| Formula | Symmetry | Case | Theory | Remark | Result | experiment |
|---|---|---|---|---|---|---|
| U3Ru2NiAl3 | P31m, No. 157 | neutral U self-interstitial (U_i), 27-atom supercell | r2SCAN meta-GGA | - | average DOS within approximately ±0.4 eV of the Fermi level 1.078 states/eV per atom; spin polarization near the Fermi level 39.11 %; net magnetic moment of the simulation cell (spin only) 22.25 μB; maximum local spin moment 2.210 μB | - |
| Co3GaN | R-3m, No. 166 | substitutional O on the N site (ON), sublattice concentration 1/7 | PBEsol+DMFT | - | largest screened d-shell local moment in the paramagnetic phase 0.519 μB; largest instantaneous d-electron local moment 1.494 μB | - |
| chalcopyrite AgAlS2 | I-42d, No. 122 | neutral Al vacancy (VAl), 40-atom supercell | HSE06 hybrid DFT | doubtful | theoretical largest Eg near the Fermi energy 2.402 eV; net magnetic moment of the simulation cell (spin only) 3 μB; maximum local spin moment 0.335 μB | undoped AgAlS2 (chalcopyrite, I-42d): band gap 3.13 eV |
| Ta5GaSi2 | I4/mcm | neutral Ta vacancy (4-fold site), 32-atom cell | r2SCAN meta-GGA | - | mean outward relaxation of the nearest neighbours around the defect -0.157 Å; largest host-atom relaxation distance 0.167 Å | - |
| Hf2PbC MAX phase | - | (11-20) surface, 5.0 Å thick film | HSE06 hybrid DFT | - | theoretical bandgap energy 0.00 eV | - |
| CuI2O6 | P21, No. 4 | - | HSE06 hybrid DFT | doubtful | theoretical largest Eg near the Fermi energy 3.485 eV | - |
| cubic BAs | F-43m, No. 216 | substitutional Pt on the B site (PtB), sublattice concentration 1/27 | r2SCAN meta-GGA | doubtful | substitutional energy 2.44 eV | - |
| FeAu4 | I4/mmm | (001) surface, 9.9 Å film | EAM (force field) | - | surface energy σ 1.01 J m-2 | - |
| K2Na2PdPtAs4 | C2/m, No. 12 | - | r2SCAN+rVV10 | - | theoretical bandgap energy 0.75 eV | - |
| Hf4ZrS4Se6 | Cm, No. 8 | - | optB88-vdW | - | hole conductivity effective mass (directional harmonic mean) 0.282 m0 | - |
| β-WP2 | - | substitutional Sb on the W site (SbW), sublattice concentration 1/12 | SG4 | - | average DOS within approximately ±0.4 eV of the Fermi level 0.251 states/eV per atom | - |
| MoW3Te8 | Pm, No. 6 | - | HSE06+D3(BJ) | - | volume per atom 23.5 Å3/atom | - |
| TaAlB | Cmcm, No. 63 | (100) surface, 8.2 Å thick film | HSE06 hybrid DFT | - | electron work function 4.58 eV | - |
| Cd2Zn2Se3Te | R3m, No. 160 | (11-20) surface, 4.2 Å thick film | HSE06 hybrid DFT | - | surface energy σ 0.22 J m-2 | - |
| niccolite (NiAs) | - | - | r2SCAN meta-GGA | - | average DOS within approximately ±0.4 eV of the Fermi level 0.511 states/eV per atom | - |
| Hf4GePN2 | P-6m2, No. 187 | - | PET-MAD-S 1.6 (machine-learned potential) | - | lowest zone-center optical phonon frequency (negative if imaginary) 81.96 cm-1 | - |
| TiPdPb | F-43m, No. 216 | substitutional Al on the Pb site (AlPb), sublattice concentration 1/8 | DFT (PBEsol) | - | substitutional energy -0.35 eV | - |
| BaIr4Si4 | I4/m, No. 87 | substitutional Sb on the Si site (SbSi), sublattice concentration 1/12 | MS-PBEl | doubtful: it includes the strain energy of another functional's geometry | substitutional energy 1.88 eV | - |
| HgPb2Br4 | C2/m | - | SOGGA | - | theoretical bandgap energy 1.46 eV | - |
| BaCaNi2Si2 | P4mm, No. 99 | - | rev-vdW-DF2 | - | average DOS within approximately ±0.4 eV of the Fermi level 0.708 states/eV per atom | - |
| Zn2Ga2Al3 | C2/m | (100) surface, 17.1 Å film | r2SCAN+SOC | - | electron work function 4.27 eV | - |
| CaPt3Cu2 | P6/mmm, No. 191 | neutral Ca-on-Cu antisite defect (CaCu), 36-atom cell, chemical potentials of the pure elements | r2SCAN+D3(BJ) | - | ΔEf -0.23 eV | - |
| NaAg2Cl3 | I4/mmm, No. 139 | - | PET-OMAD-S+D3(BJ) (machine-learned potential) | - | Voigt–Reuss–Hill shear modulus 12.42 GPa; E_Hill 34.35 GPa; second-order elastic constant C11 63.01 GPa; second-order elastic constant C12 48.74 GPa; second-order elastic constant C13 32.21 GPa; second-order elastic constant C33 85.91 GPa | - |
| Cu2Sb3 | R-3c, No. 167 | (10-11) surface, 14.0 Å thick film | SG4 | - | electron work function 4.35 eV | - |